Computed values

With r2SCAN (our DFT code, on a learned potential's structure), we obtain for a Σ27(115) grain boundary in Cu with its roomy atom taken out a GB resistance-area product (RA) of 0.4079 fΩ m².

Calculations on the O-doped Ru (10-11) GB (interstitial site 1) with LDA (CP2K, unrelaxed, basis: double-ζ polarised) yield a GB resistance-area product (RA) of 0.7078 fΩ m².

Calculations on a Σ13(510) grain boundary in Cu with S in hole 1 with LDA (SIESTA, on a learned potential's structure, basis: double-ζ polarised, transmission mesh ang: 130) yield a GB resistance-area product (RA) of 0.4572 fΩ m².

Calculations on a Σ13(510) grain boundary in Mo, second form, with its roomy atom taken out and its tight atom taken out with r2SCAN (our DFT code, on a learned potential's structure) yield a GB resistance-area product (RA) of 0.8012 fΩ m².

Calculations on the second structure of the Σ = 5 (310) boundary in cobalt with interstice 1 occupied by H and interstice 3 by B with r2SCAN (our DFT code) yield a GB resistance-area product (RA) of 0.8951 fΩ m².

Calculations on the B-segregated Σ13(320) tungsten grain boundary (interstitial position 1) with r2SCAN (our DFT code, on a learned potential's structure) yield a GB resistance-area product (RA) of 1.271 fΩ m².

With LDA (CP2K, unrelaxed, minimal basis), we obtain for the Ru (21-30) grain boundary with substitutional S at the tight site a GB resistance-area product (RA) of 0.6634 fΩ m².

Calculations on the Σ17(410) GB of Mo with C inserted in cavity 1 with LDA (CP2K, unrelaxed, basis: double-ζ polarised) yield a GB resistance-area product (RA) of 0.7708 fΩ m².

Calculations on a Σ11(113) grain boundary in Cu with O at interstitial site 1 (3-fold supercell) with r2SCAN (CP2K, on a learned potential's structure, transmission mesh ang: 180) yield a GB resistance-area product (RA) of 0.3722 fΩ m².

With LDA (CP2K, unrelaxed, minimal basis), we obtain for the Mo Σ9(114) GB doped interstitially with S at site 1 (cell enlarged by a factor of 2) a GB resistance-area product (RA) of 0.562 fΩ m².

With r2SCAN (our DFT code, on a learned potential's structure), we obtain for a (20-23) grain boundary in Ru with its tight atom taken out a GB resistance-area product (RA) of 0.6792 fΩ m².

Calculations on a Σ11(113) grain boundary in Ir with r2SCAN (our DFT code, on a learned potential's structure) yield a GB resistance-area product (RA) of 0.2881 fΩ m².

Calculations on the C-doped Ru (10-14) GB (interstitial site 1) with LDA (CP2K, unrelaxed, minimal basis) yield a GB resistance-area product (RA) of 0.5057 fΩ m².

With r2SCAN (our DFT code, on a learned potential's structure), we obtain for a Σ3(111) grain boundary in W with Si at interstitial site 1 a GB resistance-area product (RA) of 1.861 fΩ m².

With LDA (CP2K, unrelaxed, minimal basis), we obtain for a Σ = 19 (116) molybdenum grain boundary decorated with sulfur in interstitial void 1 and oxygen in both interstitial void 2 and the compressed substitutional site a GB resistance-area product (RA) of 0.681 fΩ m².

With LDA (CP2K, on a learned potential's structure, mesh ang: 36, transmission mesh ang: 180), we obtain for the Ru (10-11) grain boundary with substitutional Cl at the tight site a GB resistance-area product (RA) of 0.6866 fΩ m².

With r2SCAN (our DFT code, on a learned potential's structure), we obtain for the Ir Σ11(113) grain boundary with Si substituted at the tight site a GB resistance-area product (RA) of 1.083 fΩ m².

With r2SCAN (our DFT code, on a learned potential's structure), we obtain for the Cu Σ9(221) GB doped interstitially with C at site 3 (cell enlarged by a factor of 2) a GB resistance-area product (RA) of 0.3615 fΩ m².

With LDA (SIESTA, unrelaxed, basis: double-ζ polarised, transmission mesh ang: 100), we obtain for a (10-11) grain boundary in Ru with C in hole 1 and S for its tight atom a GB resistance-area product (RA) of 0.7447 fΩ m².

Calculations on the O-segregated Σ13(510) molybdenum grain boundary (interstitial position 1) with LDA (SIESTA, unrelaxed, basis: double-ζ polarised, transmission mesh ang: 130) yield a GB resistance-area product (RA) of 0.7035 fΩ m².

With LDA (SIESTA, unrelaxed, basis: double-ζ polarised, transmission mesh ang: 130), we obtain for the Σ5(210) tilt GB of Rh a GB resistance-area product (RA) of 0.3109 fΩ m².

With LDA (CP2K, unrelaxed, minimal basis), we obtain for the Rh Σ11(113) GB with P substituted at its most open site a GB resistance-area product (RA) of 0.3568 fΩ m².